HfZrCuZn [P4mm] | PET-OMat-S (machine-learned potential) | elastic stiffness constant C44: 55.11 GPa | Poisson's ratio (Voigt–Reuss–Hill average): 0.375 | polycrystalline longitudinal elastic wave velocity vl: 4.039 km s⁻¹ | polycrystalline transverse sound velocity: 1.806 km s⁻¹ | θD^el: 232.4 K
Cd4HgS3Te2 [R3m, rhombohedral] | PET-OMat-S (machine-learned potential) | elastic stiffness constant C44: 12.12 GPa | Poisson's ratio (Voigt–Reuss–Hill average): 0.345 | polycrystalline longitudinal elastic wave velocity vl: 3.335 km s⁻¹ | polycrystalline transverse sound velocity: 1.620 km s⁻¹ | θD^el: 174.1 K